DFT results

| Formula | Symmetry | Theory | rms displacement of Ba along the a axis at 298 K [Å] | rms displacement of Ba along the b axis at 298 K [Å] | Square root of the c-axis mean-square displacement (MSD) of Ba at 298 K [Å] | rms displacement of Zn along the a axis at 298 K [Å] | rms displacement of Zn along the b axis at 298 K [Å] | Square root of the c-axis mean-square displacement (MSD) of Zn at 298 K [Å] |
|---|---|---|---|---|---|---|---|---|
| Ba2ZnSi2S7 | C2/c | r²SCAN+rVV10 | 0.116 | 0.116 | 0.114 | 0.107 | 0.111 | 0.101 |